First-principles data

crystal; symmetry; system; functional; remark; result
magnesium zinc oxide (MgZnO2); Pmc2_1; potassium-for-magnesium substitution, ordered phase of the alloy, optimal growth conditions for incorporation, chemical potentials of -1.68 eV (K) and -4.85 eV (Mg) relative to their elemental references; r²SCAN with HSE06 band edges; "the host itself is unstable; the chemical potentials are unsure; not converged with the cell's size; not checked against measurements"; "formation energy with Fermi level at valence band top (charge +1) 3.09 eV; formation energy with Fermi level at valence band top (charge -1) 3.76 eV; formation energy with Fermi level in mid gap 1.83 eV"
alpha-beryllium oxide; -; tantalum at an interstitial site, chemical potentials referenced to the elemental phases; HSE; "a lower state may be missing; an unsure finite-size correction; a hybrid suits this metal reservoir poorly; not checked against measurements"; formation energy with Fermi level at valence band top (charge +5) -5.88 eV
YAG (YAG); Ia-3d; gold-for-yttrium substitution, dopant-favourable growth limit, (Δμ_Au, Δμ_Y) = (0, -8.43) eV with respect to the elements; r²SCAN with HSE06 band edges + a polaron self-interaction correction; not checked against measurements; formation energy with Fermi level at valence band top (charge +1) 1.80 eV
CdTe (cadmium telluride); -; hydrogen-for-tellurium substitution, dopant-favourable growth limit, (Δμ_H, Δμ_Te) = (-0.71, -1.03) eV with respect to the elements; r²SCAN+rVV10 with HSE06 band edges; not checked against measurements; "formation energy with Fermi level at valence band top (charge +1) 1.40 eV; formation energy with Fermi level at valence band top (charge -1) 3.83 eV; formation energy with Fermi level at valence band top (charge -2) 5.92 eV; formation energy with Fermi level in mid gap 2.19 eV"